Calculated properties

Calculations on a polar o-phase (Pca21) ZrO$_2$ (111) layer between two grounded N-terminated VN (111) contacts (6 cation layers, rock-salt VN strained to match the film, abrupt interfaces, single domain, polarization referenced to cubic fluorite) with r²SCAN+rVV10 (remark: not checked against measurements; the electrode is strained by up to 6.5%; an electrode reconstructed) yield an out-of-plane polarization change ΔP$_z$ from cubic fluorite to the film-center structure at zero field of 34.9 μC/cm², a D-field in the middle of the film of 36.1 μC/cm² and a mid-film strain along the film normal, referenced to bulk with identical in-plane lattice constants of -0.1 %.
With vdW-DF2, we obtain for atomic O adsorbed on TiN(111), with a full layer of F in the places of the next N (surface coverage 1.08 /nm²) (remark: not checked against measurements; an idealized termination; a bond of the surface opens) an adsorption energy (negative if bound) of -5.78 eV and an adsorption energy relative to ½ O$_2$ of -3.08 eV.
With B2GP-PLYP-D3(BJ)//ωB97X-D3(BJ), we obtain for the gas-phase dissociative ionization e⁻ + ZrCl3(NHMe) → ZrCl3 + NHMe⁺ (rearranged) + 2 e⁻ (remark: not checked against measurements) a 0 K thermochemical threshold energy of 10.08 eV.
With DFT (r2SCAN), we obtain for polar o-Hf$_{0.5}$Zr$_{0.5}$O$_2$ co-doped on the cation sublattice with Gd (12.5%) and Nb (12.5%) (zero stress, one Hf$_{12}$Zr$_{12}$Gd$_4$Nb$_4$O$_{64}$ SQS supercell, coherent switching, oxygen moving across the cation planes, Pbcm pathway) (remark: the same calculation in r2SCAN+rVV10 missed its lab check; real films switch at far lower fields) a forward-switching intrinsic E$_c$, from the steepest gradient of the energy–polarization path of 14.7 MV/cm and an E$_c$,int from the path's maximum slope, backward direction of 14.9 MV/cm.
With HSE06-D3(BJ)//r²SCAN+rVV10, we obtain for the reaction SiH2CH3* + H* → SiH2* + CH4(g) (elimination from an adsorbed fragment; the group's CH3 leaves with the other site's H) at neighbouring atoms of two dimers in one row (Si-SiH2CH3 and Si-H) on 2×1-reconstructed Si(001), otherwise H-terminated (cell cross-section 2.36 nm² parallel to the surface) (remark: not checked against measurements; the path's product lies well above the lowest) a ΔE to the non-interacting products (reaction energy) of 2.58 eV, an E$_{rxn}$, adsorbed final state, no desorption of 2.40 eV and a desorption energy of the volatile product of 0.18 eV.
Calculations on an O atom (bonded to 2 Ga and 1 Zn; 3.60 Å from the defect) at interstitial H (charge -1; as a hydroxyl; nearest metals Ga at 2.4 Å, Ga at 2.5 Å, Ga at 2.5 Å, Ga at 2.7 Å and In at 3.3 Å) in a-InGaZnO (In:Ga:Zn = 1:3:2) with DFT (r2SCAN) (remark: not checked against measurements; a learned potential made the glass; it may ionize in a larger cell; metals trap two of the electrons, and in HSE06 such forms are almost never as stable as charge +1; without the cell's charged background, about 0.2 eV higher per unit of positive charge; with the core hole its sign may differ) yield an O 1s binding energy shift without final-state effects, relative to the O average in the defect-free film of 0.46 eV and a defect-induced initial-state shift in the O 1s binding energy of the same atom of 0.12 eV.
With HSE06-D3(BJ)//r²SCAN+rVV10, we obtain for the reaction O-H* + Ru(EtCp)2 → O-Ru(EtCp)* + EtCpH (Ru(EtCp)2 = bis(ethylcyclopentadienyl)ruthenium) at a full inhibitor layer of (dimethylamino)trimethylsilane (bound by SiMe3(NMe2) + H* → SiC3H9* + C2H7N; 3.0 per nm²) on hydroxylated ZrO$_2$($\bar{1}$11) in the monoclinic phase, with 4.5 bridging OH/nm² (cell footprint 1.33 nm²) (remark: not checked against measurements; from a constrained structure, not a true saddle) a transition-state energy relative to the separated reactants of 5.57 eV, an activation energy from the adsorbed state of 6.22 eV and a ΔE$_{TS}$ = E$_{TS}$(with inhibitor) − E$_{TS}$(without inhibitor), best site on each surface of 4.79 eV.
With transition-state theory on ωB97M-V//r²SCAN+rVV10 with a CCSD(T) cluster correction, we obtain for the reaction Al(CH3)3(g) + H* → Al(CH3)2* + CH4(g) (exchange with a surface group; the two bonds swap partners) at a surface Si atom at a step's edge on H-covered 4H-SiC(000-1) with bilayer steps (2.62 nm² cell) (remark: not checked against measurements) a common logarithm of the barrier-crossing frequency per free site, in s⁻¹, from the gas at 1 Torr and 1100 °C of -4.8, a common logarithm of the barrier-crossing frequency per free site, in s⁻¹, from the gas at 1 Torr and 1350 °C of -3.9, a common logarithm of the barrier-crossing frequency per free site, in s⁻¹, from the gas at 1 Torr and 1600 °C of -3.2, a log10(k/s⁻¹) from the adsorbed state at 1100 °C of 4.6, a log10(k/s⁻¹) from the adsorbed state at 1350 °C of 5.8 and a log10(k/s⁻¹) from the adsorbed state at 1600 °C of 6.6.
Calculations on LiAg$_2$Al (Fm$\bar{3}$m) with r²SCAN + Boltzmann transport with electron-phonon scattering (remark: this method missed its lab check on Hall coefficients for a constant mean free path) yield an ordinary Hall coefficient R$_0$ in the weak-field limit at 295 K (negative for electron-like carriers) of 0.544 ×10⁻¹⁰ m³/C and a Hall mobility limited by electron-phonon scattering at T = 295 K of 12 cm² V⁻¹ s⁻¹.
With hybrid DFT (HSE06), we obtain for Ni5Ga3 (Cmmm) (r2SCAN structure, axes c < a < b) a resistivity–mean free path product for transport along a, constant-λ approximation of 10.5 ×10⁻¹⁶ Ω m², a ρλ along the b axis at constant λ of 16.2 ×10⁻¹⁶ Ω m², a product of bulk resistivity and electron mean free path for current along c, with constant mean free path of 13.6 ×10⁻¹⁶ Ω m² and a resistivity scaling figure of merit ρλ (constant-λ approximation, from orientation-averaged σ) of 13.0 ×10⁻¹⁶ Ω m².
With transition-state theory on optB88-vdW//r²SCAN+rVV10, we obtain for the reaction O-H* + Ru(C6H6)(chd) → O-Ru(C6H6)(chd·H)* (Ru(C6H6)(chd) = (benzene)(1,3-cyclohexadiene)ruthenium) at a full inhibitor layer of acetic acid (bound by AcOH + OH* → C2H3O2* + H2O; 3.4 per nm²), less one molecule per cell, on amorphous SiO2 with 4.1 OH per nm² (1.45 nm² cell, gas at 10 Pa) (remark: not checked against measurements; a spectator ligand has slipped on or left its metal; an unconfirmed saddle; one patch of a glass that a learned potential made; the product can fall back, so it assumes a further step that takes 1 s; the slab has a lower form; with estimated vibrations) a log10(net TOF / s⁻¹) at 150 °C, without competing reactions of -14.9, a log10(net TOF / s⁻¹) at 250 °C, without competing reactions of -14.9 and a log10(net TOF / s⁻¹) at 350 °C, without competing reactions of -15.0.
With r²SCAN on r²SCAN+rVV10 geometries, we obtain for an O atom (in O2; bonded to O, and to N of the surface) of reacted O2 (split into O (on N) and O (on Si)) on amorphous Si$_3$N$_4$ bearing 4.3 NH$_2$ groups and 4.3 NH groups per square nanometer (at a coverage of 0.86/nm²) (remark: one small patch, and a learned potential made the glass; the surface is metastable, as it has a lower form; other products may be lower; less sure, as electrons probably drifted into a level that the hole pulls down) a q$_{Bader}$(O) with the core hole (hole charge included) of -0.19 e and a screening electrons gained by the adsorbate with the core hole (Bader count, which overstates charge transfer) of 0.79.
Calculations on an In atom (neighbours O at 2.06, 2.11, 2.12 and 2.24 Å; H at 1.81 Å; nearest metal Ga at 3.04 Å; 1.81 Å from the defect) at an O vacancy holding two H (charge +2; as one H on metal and a hydroxyl; the missing O was bonded to 3 In; nearest metals In at 1.9 Å, In at 2.1 Å, In at 2.3 Å, In at 3.1 Å and Ga at 3.3 Å) in a-InGaZnO (In:Ga:Zn = 2:1:1) with r²SCAN ΔSCF (remark: not checked against measurements; a learned potential made the glass; without the cell's charged background, about 0.2 eV higher per unit of positive charge) yield a ΔE$_B$(In 3d) with respect to the pristine-film In average of 0.33 eV.
With DFT (r2SCAN), we obtain for O interstitial defect in a low-density amorphous InGaZnO$_4$ network (5.53 g cm⁻³) (at a site where it rests at charge 0 as a peroxide ion, with O bonded to Zn at 2.05 Å, Zn at 2.05 Å, Zn at 2.35 Å, and O bonded to Zn at 2.14 Å, In at 2.20 Å, In at 2.26 Å) (remark: a learned potential made the glass; not checked against measurements, and a related check on crystals missed; a single hole may be bound too weakly; one site in one model) a (0/1-) thermodynamic transition level below the conduction band edge of 0.76 eV, a (1-/2-) thermodynamic transition level below the conduction band edge of 0.89 eV, an acceptor ionization energy (0/1-) of 0.64 eV and a (1-/2-) thermodynamic transition level above the valence band edge of 0.51 eV.
With PBEsol on HSE06 geometries, we obtain for an O vacancy with added 2 H (charge +4; 0.1 Å into the amorphous InGaZn4O7 from the interface; nearest its centre are O at 1.6 Å, Zn at 1.8 Å and O at 2.0 Å) in a stack of a-Al$_2$O$_3$/a-InGaZn$_4$O$_7$ stack (remark: atoms' shifts narrowly missed their lab check; one small model of the interface; includes a wider rearrangement of the stack; the passivant doesn't stay bonded at the defect) a defect-induced initial-state ΔE$_B$(Ga 2p) for one atom at a distance of 3.4 Å from the defect center of 1.07 eV, a defect-induced initial-state ΔE$_B$(O 1s) for one atom at a distance of 3.4 Å from the defect center of 1.02 eV, a defect-induced initial-state ΔE$_B$(Al 2p) for one atom at a distance of 4.0 Å from the defect center of 1.15 eV, a defect-induced initial-state ΔE$_B$(Ga 2p) for one atom at a distance of 4.0 Å from the defect center of 1.35 eV, a defect-induced initial-state ΔE$_B$(O 1s) for one atom at a distance of 4.3 Å from the defect center of 0.91 eV and a defect-induced initial-state ΔE$_B$(Al 2p) for one atom at a distance of 4.8 Å from the defect center of 1.32 eV.
Calculations on gaseous AlH3(C2H4) (name: (ethylene)trihydridoaluminium) with binary-encounter-Bethe (BEB) theory on Hartree-Fock orbitals with an ωB97M-V threshold (remark: not checked against measurements) yield a peak electron-impact TICS of 9.69 Å² and an energy of the electron-impact ionisation cross-section maximum of 62 eV.
Calculations on InP:C (F-43m, [C] = 1.2×10²¹ cm⁻³, 6.25% of the P sublattice) (ordered doping with neutral centers, lattice parameters constrained to undoped r2SCAN+rVV10 values, excluding spin-orbit coupling) with TASK on r²SCAN geometries (remark: not checked against measurements) yield a Fermi level position below the VBM in a rigid-band model of the undoped host with the same number of holes of 0.286 eV and an electronic density of states at E$_F$ from the undoped band structure, held rigid with the same number of valence band holes of 6.8e+21 per eV per cm³.
With harmonic transition-state theory on r²SCAN+rVV10//rev-vdW-DF2, we obtain for the elementary step TaI$_5$* + SiH$_3$* → TaI$_4$* + SiH$_3$I* on Si-terminated TaSi$_2$(10$\bar{1}$2) (remark: the same calculation in rev-vdW-DF2 missed its lab check on barriers; close to its periodic image, so may depend on the cell's size; the barrier may be far too high, as the path may not begin at the reactant's lowest pose; further bonds break past the saddle) a log10 k$_{fwd}$ (s⁻¹ per site, unit coverages) at 200 °C of -0.2, a log10 k$_{fwd}$ (s⁻¹ per site, unit coverages) at 300 °C of 2.2, a log10 k$_{fwd}$ (s⁻¹ per site, unit coverages) at 400 °C of 3.8 and a log10 of the backward rate constant in site⁻¹ s⁻¹ at 300 °C and unit coverages of 1.5.
With hybrid DFT (HSE06), we obtain for an As dangling bond (backed by three Ga) near the interface of HfO$_2$ on GaAs(110) (1.2 Å into the GaAs from interface 2, the lower (110) face of GaAs against HfO2, total charge 0, reaction: As• + H2 → As-H + H) (remark: one path at one site in one model; the dangling bond's spin starts on another atom; the released atom ends up bonded, not free; not checked against measurements) a ΔE$_{IS}$ vs. DB⁰ + H$_2$(g) of 0.43 eV, a saddle-point energy relative to the neutral dangling bond and H$_2$ at infinite separation of 1.20 eV, an energy of the final state with respect to the neutral dangling bond plus free H$_2$ of 0.32 eV and a ΔE$_{rxn}$ (separated reactants → separated products) of 1.53 eV.
Calculations on ZnO in the flat-layer P6_3/mmc-type hexagonal structure (planarity imposed), 50% of cation sites occupied by Be (zero stress, one Zn$_{24}$Be$_{24}$O$_{48}$ special quasirandom structure (SQS)) with r²SCAN+rVV10 (remark: not checked against measurements) yield an energy relative to the wurtzite-type (B4) structure of 223.3 meV per formula unit.
Calculations on Na replacing Ga in gallium nitride (net magnetization 1 μB (q = -1), 0 μB (q = -2)) with HISS yield a generalised configuration coordinate offset ΔQ between the -1 and -2 charge states of 1.78 amu^½ Å and a largest shift in atomic position between the relaxed -1 and -2 charge states of 0.12 Å.
With transition-state theory on optB88-vdW//r²SCAN+rVV10, we obtain for the reaction Ru(EtCp)(NC4H4) → Ru(EtCp)* + NC4H4* (Ru(EtCp)(NC4H4) = (ethylcyclopentadienyl)(pyrrolyl)ruthenium) at a full inhibitor layer of butanethiol (bound by BuSH → C4H9S* + ½ H2; 5.7 per nm²), less one molecule per cell, on bare Ru(0001) (1.57 nm² cell, gas at 10 Pa) (remark: not checked against measurements; an unconfirmed saddle; the inhibitors move aside, over an unknown barrier; the top may be a constrained point on the way into the layer; with estimated vibrations) a log10(k/s⁻¹) from the adsorbed state at 250 °C of -12.0.
With r²SCAN+rVV10, we obtain for hexafluorobutadiene adsorbed on bare Si0.5Ge0.5(100), with buckled dimers (p(2×2)) (coverage 0.82 per nm², intact) (remark: one random arrangement of the alloy) a min. d(C–Ge), adsorbate C to surface Ge of 2.02 Å, a min. d(C–Si), adsorbate C to surface Si of 1.95 Å, a maximum adsorption-induced C–C bond length change of 0.178 Å and a largest C-F bond length change, adsorbed minus free molecule of 0.069 Å.
With r²SCAN+rVV10, we obtain for a shorted capacitor of wurtzite Zn0.67Mg0.33O (0001) between Ir(111) electrodes (8 cation planes thick, ordered alloy with zigzag chains of the rarer cation, fcc Ir strained to fit the film, abrupt single-domain model, planes counted from the interface that the polarization points away from) (remark: not checked against measurements) a plane-resolved DOS at E = E$_F$ in cation plane no. 1 of 0.046 per eV per cation, a plane-resolved DOS at E = E$_F$ in cation plane no. 2 of 0.0022 per eV per cation, a plane-resolved DOS at E = E$_F$ in cation plane no. 3 of 0.00035 per eV per cation, a plane-resolved DOS at E = E$_F$ in cation plane no. 4 of 7.5e-05 per eV per cation, a plane-resolved DOS at E = E$_F$ in cation plane no. 5 of 5.9e-05 per eV per cation and a plane-resolved DOS at E = E$_F$ in cation plane no. 6 of 0.00066 per eV per cation.
With rev-vdW-DF2, we obtain for Al/Ni-terminated NiAl(110) with one Al atom 4.2 Å below the surface replaced by Cl (remark: this method missed its lab check on pure metals) a reaction energy for substituting Cl for Al, consuming HCl(g) and yielding ½ H$_2$(g) and Al(s) of 4.22 eV.
With ωB97M-V/C-PCM//B3LYP-D4, we obtain for the H$_2$O$_2$-induced oxidation in water of the Si–Ge linkage in a SiH(GeH$_3$)(SiH$_3$)–GeH$_3$ cluster representing SiGe (explicit solvation by 3 extra waters, 1 molar etchant, oxidation in more than one elementary step) (remark: this method missed its lab check; in ωB97M-V/SMD it lies below a neighboring minimum, so is no barrier from that side) a G(TS1) − ΣG(isolated reactants) at 25 °C (Si–O bond formation and 2 H transfers) of 111.3 kJ mol⁻¹.
Calculations on the conversion of singlet distorted octahedral [MoO$_2$Cl$_2$(H$_2$O)$_2$] to singlet trigonal bipyramidal [MoO$_2$Cl$_2$(H$_2$O)] in aqueous solution (any H2O consumed or released counted as liquid water) with PBE0-D3(BJ)/SMD//B3LYP-D4 with no outer waters (remark: not checked against measurements) yield a ΔG°(25 °C) of 14.7 kJ mol⁻¹.
With harmonic transition-state theory on RPBE//rev-vdW-DF2, we obtain for CH$_2$C(CH)OH* dissociation to CH$_2$C(CH)O* + H* at the (111) surface of copper a log10(k$_f$/s⁻¹) at 200 °C of -0.7, a log10(k$_f$/s⁻¹) at 300 °C of 1.7, a log10(k$_f$/s⁻¹) at 400 °C of 3.4 and a log10 of the backward rate constant in site⁻¹ s⁻¹ at 300 °C and unit coverages of 6.9.
Calculations on the gas-phase EI fragmentation N$_2$F$_2$ + e⁻ → [NF]⁺ + NF + 2e⁻ (parent molecule: difluorodiazene) with PBE0-D3(BJ)//ωB97X-D3(BJ) yield a 0 K thermochemical threshold energy of 16.12 eV.
Calculations on the gas-phase dissociation NbFCl3 → NbCl3 + F with r²SCAN-D4//ωB97X-D3(BJ) (remark: not checked against measurements) yield a dissociation energy at 0 K of 5.69 eV.
Calculations on the reaction Si-Si + HCl → Si-Cl + H-Si of one molecule with one Si-Si bond in hydrogenated amorphous silicon carbide (a-SiC:H, 42 at.% H, Si$_{40}$C$_{44}$H$_{60}$ cell) (bond with min. E$_{TS}$ among those tested) with r²SCAN on r²SCAN+rVV10 geometries (remark: barely checked against measurements; the glass is a bond-switching model; probably about 0.2 eV too low, to judge by coupled cluster on molecules) yield an activation energy relative to the molecule's lowest-energy state next to the bond of 0.59 eV.
With r²SCAN on r²SCAN+rVV10 geometries, we obtain for one triplet O2 molecule in a-SiCN:H with 39 at.% H (modeled as Si$_{36}$N$_{22}$C$_{28}$H$_{54}$) (most favorable site in one cell, center to nearest glass atom 2.79 Å before insertion, shortest contact after insertion 2.67 Å for O–H) (remark: not checked against measurements; the glass is a bond-switching model; the search can miss sites where the gas takes an electron or reacts) an incorporation energy E$_{inc}$ (free-gas reference, negative means bound) of -0.09 eV.